Within r²SCAN+rVV10//rev-vdW-DF2, the reaction W((CH3)3CN)2(N(CH3)2)2* + H* → W((CH3)3CN)2(N(CH3)2)* + HN(CH3)2* on Si-terminated tetragonal WSi2(112) (remark: this method puts whole depositions too far uphill) is found to have a ΔE of reaction with adsorbates at infinite separation of -0.72 eV.
Within optB88-vdW//rev-vdW-DF2, the elementary step MoCl₄(ads) + SiCl₃(ads) → MoCl₃(ads) + SiCl₄(ads) on Mo/Si-terminated tetragonal MoSi₂(110) (remark: this method puts whole depositions too far uphill) is found to have a ΔE of reaction with adsorbates at infinite separation of 0.78 eV.